formula; case; functional; remark; result
amorphous Si3N4 with 4.3 NH2 and 4.3 NH per nm²; "reaction N-[C4H8O]* + HfI4 → N-HfI3* + [C4H8O]I* at a full inhibitor layer of butanal (bound by butanal → C4H8O*; 0.9 per nm²), 1.16 nm² cell"; r2SCAN+rVV10; "an unconfirmed saddle; one patch of a glass that a learned potential made; the slab has a lower form"; "Bader charge on the reacting N atom in the transition state -1.78 e; Bader charge on the reacting C atom in the transition state 0.85 e; Bader charge on the reacting Hf atom in the transition state 2.29 e; Bader charge on the reacting I atom in the transition state -0.61 e"
amorphous SiO2 surface with an OH density of 4.1 nm⁻²; "reaction [C7H17NO2Si]H* + MoCl5 → [C7H17NO2Si]MoCl4* + HCl at a full inhibitor layer of (3-aminopropyl)triethoxysilane (bound by APTES + H* → SiC7H18NO2* + C2H6O; 1.4 per nm²), less one molecule per cell,, 1.45 nm² cell"; r2SCAN+rVV10; "an unconfirmed saddle; one patch of a glass that a learned potential made; the slab has a lower form"; "Bader charge on the reacting N atom in the transition state -1.17 e; Bader charge on the reacting H atom in the transition state 0.40 e; Bader charge on the reacting Mo atom in the transition state 2.14 e; Bader charge on the reacting Cl atom in the transition state -0.43 e"